Computed values

compound & space group & case & method & result \\
\hline
CdZnGeO4 & Imma, #74 & mercury replacing zinc, 1 in 4 & DFT (r2SCAN) & ΔE_sub 3.20 eV \\
(1 1 0) Ti2InAl surface & P4/mmm, #123 & 8.1 Å film & DFT (r2SCAN) & surface energy σ 1.56 J/m2 \\